LaSc2In3 (space group No. 123); r²SCAN; resistivity times mean free path along worst axis 51.9 ×10⁻¹⁶ Ω m²
BaZn2Ga (space group No. 166); r²SCAN; resistivity times mean free path along worst axis 22.2 ×10⁻¹⁶ Ω m²
Sc2Mg3Zr (space group No. 123); r²SCAN; resistivity times mean free path along worst axis 27.1 ×10⁻¹⁶ Ω m²; spin polarisation of current 12 %
Sc6Ge2PS3 (space group No. 12); r²SCAN; resistivity times mean free path along worst axis 34.8 ×10⁻¹⁶ Ω m²
CaNi2Zn3 (space group No. 191); r²SCAN; resistivity times mean free path along worst axis 14.2 ×10⁻¹⁶ Ω m²
Pd8Si (space group No. 139); r²SCAN; resistivity times mean free path along worst axis 8.33 ×10⁻¹⁶ Ω m²
Mg14MnZn (space group No. 38); r²SCAN; resistivity times mean free path along worst axis 19.0 ×10⁻¹⁶ Ω m²; spin polarisation of current 25 %
CaLa2CBi (space group No. 123); r2SCAN+rVV10; resistivity times mean free path along worst axis 25.9 ×10⁻¹⁶ Ω m²